{"formula": "amorphous HfO₂ with 6.7 OH groups/nm²", "case": "N atom (bonded to 2 C and Mo; one of 2 alike) of intact adsorbed Mo(NMe2)4, surface coverage 0.84 nm⁻²", "xc": "r2SCAN ΔSCF on r2SCAN+rVV10 geometries", "remark": "its lab check passed, but had no case like this; one small patch, and a learned potential made the glass; a lower magnetic state wasn't used; at best metastable, as a reacted form is lower", "N 1s binding energy (referenced to the vacuum level of the adsorbate-free surface, calibrated to one measured line) [eV]": 402.51}
{"formula": "Al(CH3)2 adsorbed on Al-terminated θ-CuAl2(001) precovered with 2.2 hfac per nm²", "case": "1.83 nm² cell, hfac: hexafluoroacetylacetonate", "xc": "rev-vdW-DF2", "remark": "the layer rearranges into a lower form than its reference; the layer has a lower arrangement that the search missed; the search may have missed a lower arrangement of the layer", "nearest surface Cu distance from adsorbate Al [Å]": 2.52, "shortest bond from adsorbate Al to surface Al [Å]": 2.62, "nearest surface Al distance from adsorbate C [Å]": 2.19, "maximum Al–C bond distance in the adsorbate [Å]": 2.10, "maximum C–H bond distance in the adsorbate [Å]": 1.11}
{"formula": "amorphous indium zinc oxide with an atomic In:Zn ratio of 2:1", "case": "In atom (bonded to 5 O; to 6 O without the defect; 2.92 Å from the defect) at interstitial H (charge -1; as a hydroxyl; nearest metals Zn at 2.5 Å, In at 2.6 Å, In at 2.6 Å, Zn at 2.7 Å and In at 2.9 Å)", "xc": "r2SCAN", "remark": "such values missed their lab check, which had only other elements; a learned potential made the glass; it may ionize in a larger cell; metals trap two of the electrons, and in HSE06 such forms are almost never as stable as charge +1; includes a lasting rearrangement of the glass", "QCC C_Q for In-115 [MHz]": 271, "quadrupole asymmetry parameter η": 0.59}
{"formula": "monoclinic gallium(III) oxide", "case": "Al_Ga-Sn_Ga complex, charge +1, on the Ga site with 6 O at 1.94 to 2.07 Å, atom: Sn with 6 O at 2.01 to 2.11 Å, part of the defect", "xc": "HSE06 ΔSCF on r2SCAN geometries", "remark": "such values missed their lab check, which had only other elements", "Sn 3d core-level binding energy shift relative to substitutional Sn on the Ga site in charge state +1 [eV]": 0.03}
{"formula": "α-cristobalite SiO2(101) with 4.9 single silanols per nm²", "case": "surface O atom (bonded to H and Si, and to Fe of the adsorbate; level with the adsorbate-free surface's top heavy atom) beside the adsorbed product of the step O-Fe(C5H5)* + HCOOH → O-Fe(O2CH)* + CpH (earlier: FeCp2 binds at O-H and loses Cp as CpH), coverage 0.61 per nm²", "xc": "r2SCAN on r2SCAN+rVV10 geometries", "remark": "the product may have lower forms", "Q_Bader of O (ground state) [e]": -1.46}
{"formula": "4H-silicon carbide", "sg": "P6₃mc", "case": "S_C-V_Si complex, C_h–Si_k site pair, total magnetization 1 μ_B (q = -1) and 0 μ_B (q = -2)", "xc": "HISS", "remark": "such barriers missed their lab check, and real ones can be far lower", "classical electron capture barrier at charge -1 from the configuration coordinate diagram [eV]": 0.18, "electron capture barrier from Marcus theory (initial charge state -1) [eV]": 0.18, "E_b (Marcus), hole capture, q = -2 [eV]": 2.50}
{"formula": "gaseous Fe(CO)4(PF3)", "case": "name: tetracarbonyl(trifluorophosphine)iron", "xc": "G0W0@ωB97X-D3(BJ)//ωB97X-D3(BJ)", "remark": "not checked against measurements", "vertical ionization energy from occupied level 13 (counted from the HOMO, degenerate levels as one) [eV]": 17.3, "vertical ionization energy from occupied level 14 (counted from the HOMO, degenerate levels as one) [eV]": 17.3, "vertical ionization energy from occupied level 15 (counted from the HOMO, degenerate levels as one) [eV]": 17.5, "vertical ionization energy from occupied level 16 (counted from the HOMO, degenerate levels as one) [eV]": 18.7, "vertical ionization energy from occupied level 17 (counted from the HOMO, degenerate levels as one) [eV]": 19.1, "vertical ionization energy from occupied level 18 (counted from the HOMO, degenerate levels as one) [eV]": 19.5}
{"formula": "(100) surface of TiN, bare before 5.6 N per nm² were replaced by O", "case": "recoil ejection of TiO from the surface, Ti at z_top − 0.27 Å (z_top = highest atom), TiO kicked as one unit along the outward normal with its shared ligands, bonded to the surface via 3 Ti-N, 1 Ti-O and 4 O-Ti, A = 0.71 nm², T = 0 K, 11.17 eV recoil, single trajectory", "xc": "r2SCAN molecular dynamics", "kinetic energy of the TiO centre-of-mass motion normal to the surface after 9.2 fs [eV]": 9.89, "kinetic energy of the TiO centre-of-mass motion normal to the surface after 19.35 fs [eV]": 8.04, "kinetic energy of the TiO centre-of-mass motion normal to the surface after 30.47 fs [eV]": 5.84, "kinetic energy of the TiO centre-of-mass motion normal to the surface after 43.15 fs [eV]": 3.88, "kinetic energy of the TiO centre-of-mass motion normal to the surface after 60.35 fs [eV]": 2.71, "kinetic energy of the TiO centre-of-mass motion normal to the surface after 79.23 fs [eV]": 1.76}
{"formula": "dissociation of adsorbed Si₃H₈ into SiH₃SiHSiH₃* and H* on the Ru/Si-terminated (110) surface of CsCl-type RuSi at a Cl precoverage of 7.2 nm⁻²", "case": "surface cell area 0.97 nm²", "xc": "harmonic transition-state theory on rev-vdW-DF2", "remark": "this method missed its lab check on clean surfaces' barriers; the surface itself rearranges; the layer rearranges into a higher form than its reference, and a lower one may exist; an adsorbate has partly split; an adsorbed state may be short-lived; the barrier may be too high, as the path starts above the reactants' lowest state", "log10 of the reverse rate constant in s⁻¹ at 300 °C, per site at unit coverages": 6.5}
{"formula": "amorphous As2Se3", "case": "reaction Se-Se + HF → Se-F + H-Se of one molecule with one Se-Se bond, at one 2.35 Å bond picked for a low transition state, with the attacked Se bonded to 1 Se and 1 As, and the leaving Se to 1 Se and 1 As at an angle of 92° to the bond", "xc": "r2SCAN on r2SCAN+rVV10 geometries", "remark": "not checked against measurements; a learned potential made the glass", "relative energy ΔE of the reactant complex (free gas + empty glass = 0) [eV]": -0.30}
{"formula": "diffusion of the pair of substitutional Cu and a vacancy on Ta sites along the (10-12) twin boundary in WC-type TaN", "xc": "RPBE", "remark": "not checked against measurements; the defect probably lies lower away from the boundary", "migration activation energy E_a,m parallel to [1-210] [eV]": 3.26, "migration activation energy E_a,m parallel to [10-1-1] [eV]": 4.31}
{"formula": "gaseous PdCl", "case": "name: palladium monochloride", "xc": "binary-encounter-Bethe (BEB) theory on G0W0 levels//ωB97X-D3(BJ)", "remark": "not checked against measurements", "maximum total electron-impact ionization cross section [Å²]": 10.3, "electron impact energy at maximum σ_ion [eV]": 74}